DFT results

A Hg_Cu center in orthorhombic K4Cu2SbBi (No. 38) (substitution level 1/8) was studied in r²SCAN+rVV10+SOC, where its calculated largest E_g near the Fermi energy equals 0.516 eV and its calculated highest occupied to lowest unoccupied eigenvalue gap equals 0.000 eV.

monoclinic CdHg2Se3 (No. 9) was studied in MACE-MPA-0+D3(BJ) (machine-learned potential), where its bulk modulus K equals 43 GPa.

Within HSE06, CdAlInO4 (Imma) is found to have a cell volume per atom of 12 Å3/atom.

MnIrCoPb (Imm2) was studied in HSE12s, where its net spin moment equals 1.5 μB per atom.

The (001) surface plane of tetragonal vanadium(III) oxyfluoride (No. 92) (12.1 Å thick film) was studied in PBEsol, where its DOS within ~0.2 eV of E_F equals 0.534 states/eV per atom, its degree of spin polarisation around E_F equals 100 % and its largest on-site spin moment equals 1.589 μ_B.

Within PBEsol, monoclinic PdNiGe2 (No. 11) is found to have a DOS within ~0.2 eV of E_F of 0.332 states/eV per atom.

Within r²SCAN, the (11-20) surface plane of hexagonal ZrCuSn (No. 186) (6.6 Å thick film) is found to have a DOS within ~0.2 eV of E_F of 0.763 states/eV per atom.

Within r²SCAN+rVV10, AuInTe2 (Pccm) is found to have a cell volume per atom of 32 Å3/atom.

Within HSE06+D3(BJ), a Sn_i^{0} center in trigonal Hf2Sn3S4Se6 (No. 156) (45-atom supercell, elemental reference states) (remark: doubtful: it includes the strain energy of another functional's geometry) is found to have a defect formation energy of 0.7 eV.

Within vdW-DF2, the (311) surface plane of Cu3Au-type Pt3Sn (7.2 Å thick film) (remark: doubtful: it includes the strain energy of another functional's geometry) is found to have a surface energy of 0.9 J/m².

A P_As center in orthorhombic Cu3AsS2Se2 (No. 42) (substitution level 1/4) was studied in r²SCAN, where its energy of substitution equals -0.3 eV.

The (11-20) surface plane of hexagonal Ti4InSiC2 (No. 187) (4.6 Å thick film) was studied in PBEsol, where its surface energy equals 2.5 J/m².

The (11-20) surface plane of rhombohedral La2ZnVO6 (No. 148) (11.1 Å thick film) was studied in HSE06, where its net spin moment equals 0.1 μB per atom.

A 2D sheet of monoclinic V2MoS6 (No. 12) (1 monolayer) was studied in r²SCAN+D3(BJ), where its cleaving energy equals 0.5 J/m².

Within r²SCAN, the (001) surface plane of orthorhombic Nb3Ru (No. 63) (4.5 Å thick film) is found to have a DOS within ~0.2 eV of E_F of 1.211 states/eV per atom.

Within r²SCAN+rVV10, TiTe (Pnma) is found to have a DOS within ~0.2 eV of E_F of 0.654 states/eV per atom.

A Fe_i^{0} center in trigonal RaFeTeO6 (No. 149) (27 atoms/cell) was studied in r²SCAN+rVV10 (remark: doubtful: the moment doesn't fit the electron count, so bands are partly filled on this k-mesh), where its calculated largest E_g near the Fermi energy equals 0.566 eV and its calculated highest occupied to lowest unoccupied eigenvalue gap equals 0.000 eV.

Within MACE-MPA-0 (machine-learned potential), a V_S^{0} center in trigonal plutonium(III) oxysulfide (No. 164) (30-atom supercell, elemental reference states) is found to have a defect formation energy of 3.5 eV.

The (100) surface plane of tetragonal Fe2TlSe2 (No. 139) (7.2 Å thick film) was studied in HSE12s, where its largest on-site spin moment equals 3.334 μ_B.

Within HSE06, a (010) film of TaW2Mo (about 11 Å thick (on the ordered crystal's own axes)) is found to have a work function φ of 4.8 eV.

The (010) surface plane of orthorhombic FeCo5Al6 (No. 65) (12.0 Å thick film) was studied in PBEsol, where its DOS within ~0.2 eV of E_F equals 0.749 states/eV per atom.

A V_Sn^{0} center in a sheet of PdSnSe4 (36-atom supercell, elemental reference states) was studied in r²SCAN+D3(BJ)-ATM+SOC (remark: doubtful: it includes the strain energy of another functional's geometry), where its defect formation energy equals 4.0 eV.

Within r²SCAN, the (001) surface plane of Gd2S3-type yttrium oxide (12.8 Å thick film) is found to have a surface energy of 2.0 J/m². As measured, Y2O3 (cubic, Ia-3) has a mean surface energy of 1.66 J/m² (surface enthalpy).

Within HSE06, a W_Mo center in trigonal Rb3NaMo2O8 (No. 164) (substitution level 1/6) (remark: doubtful: it includes the strain energy of another functional's geometry) is found to have an energy of substitution of -0.6 eV.